Q: What does r2SCAN meta-GGA give for SiGe (R3m)?
A: The energy per atom referenced to the P4322 atomic arrangement is 1.087 meV/atom.